Simulation summary

When interstitial Ru in K2NiF4-type Ca2GeO4 in I4/mmm is calculated with r²SCAN, against HSE06's band edges, the defect's donor level, below the conduction-band bottom is 1.56 eV and the defect's deepest level, from the nearer band edge is 2.15 eV.